DFT results

Compound  Space group  Case  Theory  Direction-averaged hole mass m_h (harmonic mean) [m₀]  measured
GaAlP2  P-4m2  -  revPBE  0.278  -
ZrGeSi2O8  C2/m  -  DFT-PBE  1.534  -
Ge5SiP6  -  2D slab, biaxially strained in plane by +2.4%  DFT-PBE  1.534  -
α-boron  R-3m  biaxially strained by -2.4% in the (10-10) plane  DFT-r2SCAN  0.255  unstrained B (β-rhombohedral, R-3m): hole mass = 1.8 m_e